Simulation summary

Na₂ZnVO₄ [No. 187] by DFT-r2SCAN => density of states within about 0.2 eV of the Fermi level 0.144 states/eV per atom